MgPt6Pd (Fm-3m) | DFT-HSE06 | wavenumber of the lowest-lying optical phonon at the Brillouin zone centre (negative if imaginary) 94.40 cm-1
NbIrTiAl (F-43m), lattice fixed to that of NbIrCuAl | DFT-r2SCAN | wavenumber of the lowest-lying optical phonon at the Brillouin zone centre (negative if imaginary) 197.9 cm-1